Computed values

LDA (VWN) predicts that the Bi_{S} defect (site 1 of 3) in SnTi2S6 (space group P-3m1, #164) (dopant: Bi, 16.7%) (remark: doubtful) has a net spin magnetization integrated over the cell of 0.000 Bohr magnetons and a largest on-site spin moment of 0.000 Bohr magnetons.

PBEsol gives the Vac_{Si}^{0} defect in zincblende SiGe (space group F-43m, #216) (periodic cell with 32 atoms) (remark: doubtful: the moment doesn't fit the electron count, so bands are partly filled on this k-mesh) a net spin magnetization integrated over the cell of 0.664 Bohr magnetons and a largest on-site spin moment of 0.026 Bohr magnetons.

mBJ predicts that the P_{S} defect (next to 1 Zn) in Y4MgZnS8 (space group F-43m, #216) (dopant: P, 12.5%) has a net spin magnetization integrated over the cell of 1 Bohr magnetons and a largest on-site spin moment of 0.398 Bohr magnetons.

PBE predicts that the As_{Se} defect in a sheet of WSeS (dopant: As, 14.3%) (remark: doubtful) has a net spin magnetization integrated over the cell of 0.333 Bohr magnetons and a largest on-site spin moment of 0.048 Bohr magnetons.

rev-vdW-DF2 predicts that the W_{Mo} defect in MoF3 (space group R-3c, #167) (substituted fraction x = 1/8) has a net spin magnetization integrated over the cell of 0.000 Bohr magnetons and a largest on-site spin moment of 2.424 Bohr magnetons.

PBEsol predicts that the Vac_{Al}^{0} defect (site 2 of 2) in InAl3P4 (space group I-42m, #121) (periodic cell with 32 atoms) (remark: doubtful: the moment doesn't fit the electron count, so bands are partly filled on this k-mesh) has a net spin magnetization integrated over the cell of 0.708 Bohr magnetons and a largest on-site spin moment of 0.057 Bohr magnetons.

PBE predicts that the Vac_{Cd}^{0} defect (site 2 of 2) in Cd3ZnS4 (space group P-42m, #111) ((001)-oriented, in-plane biaxial strain of -0.5%, supercell size 32 atoms) (remark: doubtful: the moment doesn't fit the electron count, so bands are partly filled on this k-mesh) has a net spin magnetization integrated over the cell of 0.888 Bohr magnetons and a largest on-site spin moment of 0.162 Bohr magnetons.

vdW-DF-cx predicts that the Nb_{Ti} defect in TiGeO4 (space group C2/c, #15) (substituted fraction x = 1/4) has a net spin magnetization integrated over the cell of 1 Bohr magnetons and a largest on-site spin moment of 0.294 Bohr magnetons.